Formula; Case; Method; Remark; Result
amorphous indium zinc oxide with an atomic In:Zn ratio of 1:3; O atom (bonded to 4 Zn at 1.98 to 2.11 Å), pristine structure from quench run 5; r2SCAN with semicore states; "such values missed their lab check; a learned potential made the glass"; nuclear quadrupole coupling constant C_Q of ¹⁷O -2.18 MHz
amorphous Ga-Zn oxide (Ga:Zn = 2:1); "O atom (bonded to 1 Ga and 2 Zn; 3.29 Å from the defect) at interstitial H (charge -1; as a hydroxyl; nearest metals Ga at 2.4 Å, Zn at 2.6 Å, Zn at 2.7 Å, Zn at 3.1 Å and Ga at 3.2 Å)"; LAK on r2SCAN geometries; "such values missed their lab check; a learned potential made the glass; metals trap two of the electrons"; nuclear quadrupole coupling constant C_Q of ¹⁷O 4.65 MHz
amorphous gallium zinc oxide with an atomic Ga:Zn ratio of 1:1; "O atom (bonded to 1 Ga and 2 Zn; 3.06 Å from the defect) at interstitial H (charge -1; as H on metal; nearest metals Zn at 1.7 Å, Zn at 1.7 Å, Zn at 3.2 Å, Ga at 3.3 Å and Ga at 3.3 Å)"; HSE06 on r2SCAN geometries; "such values missed their lab check; a learned potential made the glass; usually not the lowest form at this charge"; nuclear quadrupole coupling constant C_Q of ¹⁷O 5.15 MHz
a-In–Ga–Zn–O with cation ratio In:Ga:Zn = 2:1:3; "O atom (bonded to 1 In and 3 Zn; 2.64 Å from the defect) at an O vacancy (charge +2; the missing O was bonded to 1 In, 1 Ga and 2 Zn; nearest metals Zn at 2.2 Å, Ga at 2.3 Å, Zn at 2.4 Å, In at 2.6 Å and Zn at 3.4 Å)"; r2SCAN; "such values missed their lab check; a learned potential made the glass"; "nuclear quadrupole coupling constant C_Q of ¹⁷O 3.00 MHz; quadrupolar asymmetry parameter ηQ 0.19"
a-In–Ga–Zn–O with cation ratio In:Ga:Zn = 1:4:1; "O atom (bonded to 2 Ga and 1 Zn; 3.82 Å from the defect) at an O vacancy holding one H (charge +1; as H on metal; the missing O was bonded to 1 In, 1 Ga and 1 Zn; nearest metals Ga at 2.1 Å, Zn at 2.1 Å, In at 2.7 Å, Ga at 2.7 Å and Zn at 3.1 Å)"; r2SCAN; "such values missed their lab check; a learned potential made the glass"; "nuclear quadrupole coupling constant C_Q of ¹⁷O 6.24 MHz; quadrupolar asymmetry parameter ηQ 0.23"
amorphous indium zinc oxide with an atomic In:Zn ratio of 2:1; "O atom (bonded to 2 In and 2 Zn; 3.15 Å from the defect) at an O vacancy holding two H (charge +2; as one H on metal and a hydroxyl; the missing O was bonded to 4 In; nearest metals In at 2.1 Å, In at 2.3 Å, In at 2.3 Å, In at 2.7 Å and Zn at 3.7 Å)"; r2SCAN; "such values missed their lab check; a learned potential made the glass"; "nuclear quadrupole coupling constant C_Q of ¹⁷O 1.74 MHz; quadrupolar asymmetry parameter ηQ 0.64"
amorphous indium gallium oxide with an atomic In:Ga ratio of 1:2; "O atom (bonded to 3 Ga; 2.92 Å from the defect) at interstitial H (charge +1; as a hydroxyl; nearest metals Ga at 2.6 Å, Ga at 2.6 Å, Ga at 2.7 Å, Ga at 3.1 Å and In at 3.3 Å)"; r2SCAN; "such values missed their lab check; a learned potential made the glass; includes a lasting rearrangement of the glass"; "nuclear quadrupole coupling constant C_Q of ¹⁷O 5.26 MHz; quadrupolar asymmetry parameter ηQ 0.57"
Ga2O3 with an amorphous structure; "O atom (bonded to 3 Ga; 3.33 Å from the defect) at an O vacancy with one H 2.3 Å away (charge -1; as H on metal; the missing O was bonded to 3 Ga; the metals nearest to the vacant site are Ga at 1.0 Å, Ga at 1.7 Å, Ga at 3.0 Å, Ga at 3.5 Å and Ga at 3.6 Å)"; HSE06 on r2SCAN geometries; "such values missed their lab check; a learned potential made the glass; metals trap two of the electrons; includes a lasting rearrangement of the glass"; nuclear quadrupole coupling constant C_Q of ¹⁷O 7.13 MHz
amorphous indium gallium oxide with an atomic In:Ga ratio of 2:1; "O atom (bonded to 2 In and 1 Ga; 3.04 Å from the defect) at an O vacancy holding one H (charge -1; as H on metal; the missing O was bonded to 1 In and 2 Ga; nearest metals Ga at 1.8 Å, Ga at 2.0 Å, In at 2.4 Å, Ga at 2.8 Å and In at 3.1 Å)"; HSE06 on r2SCAN geometries; "such values missed their lab check; a learned potential made the glass; it may ionize in a larger cell; metals trap two of the electrons, and in HSE06 such forms are almost never as stable as charge +1; the sign means little, as η is near 1"; nuclear quadrupole coupling constant C_Q of ¹⁷O 5.37 MHz
amorphous In-Ga oxide (In:Ga = 1:1); "O atom (bonded to 3 In and 1 Ga; 3.21 Å from the defect) at an O vacancy holding one H (charge +1; as H on metal; the missing O was bonded to 2 In and 2 Ga; nearest metals Ga at 1.6 Å, In at 2.2 Å, In at 2.3 Å, Ga at 2.6 Å and Ga at 3.6 Å)"; LAK on r2SCAN geometries; "such values missed their lab check; a learned potential made the glass"; nuclear quadrupole coupling constant C_Q of ¹⁷O -2.76 MHz
amorphous indium gallium oxide with an atomic In:Ga ratio of 1:5; "O atom (bonded to 3 Ga; 2.50 Å from the defect) at interstitial H (charge -1; as H on metal; nearest metals Ga at 1.6 Å, Ga at 2.3 Å, Ga at 2.4 Å, Ga at 2.9 Å and In at 3.2 Å)"; HSE06 on r2SCAN geometries; "such values missed their lab check; a learned potential made the glass; usually not the lowest form at this charge"; nuclear quadrupole coupling constant C_Q of ¹⁷O 6.39 MHz
a-In–Ga–Zn–O with cation ratio In:Ga:Zn = 4:1:1; "O atom (bonded to 4 In; 3.88 Å from the defect) at an O vacancy with one H 2.6 Å away (charge -1; as H on metal; the missing O was bonded to 3 In and 1 Zn; the metals nearest to the vacant site are Ga at 1.7 Å, In at 1.7 Å, In at 2.5 Å, In at 2.9 Å and Zn at 3.2 Å)"; HSE06 on r2SCAN geometries; "such values missed their lab check; a learned potential made the glass; metals trap two of the electrons, and in HSE06 such forms are almost never as stable as charge +1"; nuclear quadrupole coupling constant C_Q of ¹⁷O -2.68 MHz
a-In–Ga–Zn–O with cation ratio In:Ga:Zn = 2:1:2; "O atom (bonded to 1 In, 1 Ga and 1 Zn; 2.83 Å from the defect) at an O vacancy holding one H (charge +1; as H on metal; the missing O was bonded to 1 In, 1 Ga and 1 Zn; nearest metals Ga at 1.9 Å, Zn at 2.2 Å, Zn at 2.7 Å, In at 3.0 Å and Ga at 3.7 Å)"; HSE06 on r2SCAN geometries; "such values missed their lab check; a learned potential made the glass"; nuclear quadrupole coupling constant C_Q of ¹⁷O 5.75 MHz
amorphous In2O3; O atom (bonded to 3 In at 2.04 to 2.11 Å) (the higher in coupling of 2 such), defect-free, quenched sample 5; r2SCAN with semicore states; "such values missed their lab check; a learned potential made the glass"; nuclear quadrupole coupling constant C_Q of ¹⁷O 5.32 MHz
amorphous InGaZnO4 (cooled at 3 K/ps); "O atom (bonded to 1 Ga and 2 Zn; 2.78 Å from the defect) at an O vacancy (charge +2; the missing O was bonded to 1 Ga and 2 Zn; nearest metals Zn at 2.2 Å, Ga at 2.7 Å, Zn at 2.8 Å, Zn at 3.0 Å and Ga at 3.5 Å)"; HSE06 on r2SCAN geometries; "such values missed their lab check; a learned potential made the glass; includes a lasting rearrangement of the glass"; nuclear quadrupole coupling constant C_Q of ¹⁷O 4.56 MHz
a-In–Ga–Zn–O with cation ratio In:Ga:Zn = 1:2:1; "O atom (bonded to 1 Ga and 2 Zn; 2.95 Å from the defect) at an O vacancy holding one H (charge -1; as H on metal; the missing O was bonded to 1 In, 1 Ga and 1 Zn; nearest metals In at 1.6 Å, Zn at 1.9 Å, Ga at 2.1 Å, Ga at 3.1 Å and Ga at 3.3 Å)"; r2SCAN; "such values missed their lab check; a learned potential made the glass; it may ionize in a larger cell; metals trap two of the electrons, and in HSE06 such forms are almost never as stable as charge +1; includes a lasting rearrangement of the glass"; "nuclear quadrupole coupling constant C_Q of ¹⁷O 5.81 MHz; quadrupolar asymmetry parameter ηQ 0.38"